Computed values

At the r2SCAN+rVV10 level, HLiO4S (space group P21/c, no. 14) shows a me* along b of 0.56 m0, an electron effective mass at 40° from the a axis of 0.63 m0 and an effective mass of electrons at an angle of 40° to the normal of the ab plane of 0.64 m0.

According to r2SCAN+U+rVV10, KMgTiCl6 (space group C2/c) has an effective mass of electrons at an angle of 4° to the normal of the (100) plane of 7.5 m0 and an electron effective mass at 4° from the c axis of 43 m0.

According to r2SCAN+U+rVV10, KNiRuBr6 (space group P312) has an in-plane (ab) electron effective mass of 18 m0.

At the r2SCAN+rVV10 level, BrInSb2Se4 (space group C2/m, no. 12) shows a me* along b of 0.17 m0, an electron effective mass at 17° from the a axis of 0.42 m0 and an effective mass of electrons at an angle of 17° to the normal of the ab plane of 0.74 m0.

According to r²SCAN, Na2Zn3SnP4 (space group Cm) has a me* along b of 0.11 m0, an electron effective mass at 7° from the c axis of 0.17 m0 and an effective mass of electrons at an angle of 7° to the normal of the (100) plane of 1.2 m0.

According to r2SCAN+rVV10, Br6INb3S (space group P3m1, no. 156) has an in-plane (ab) electron effective mass of 10 m0 and an electron m* (∥ c) of 1.5 m0.

At the r2SCAN+rVV10 level, Cl6InNb (space group C2/m, no. 12) shows an electron effective mass at 6° from the a axis of 2.5 m0, an effective mass of electrons at an angle of 6° to the normal of the ab plane of 2.6 m0 and a me* along b of 2.9 m0.

At the r2SCAN+U level, La3WO7 (space group P21/m) shows a me* along b of 1.1 m0, an electron effective mass along [100] of 2.4 m0 and an electron effective mass perpendicular to the ab plane of 38 m0.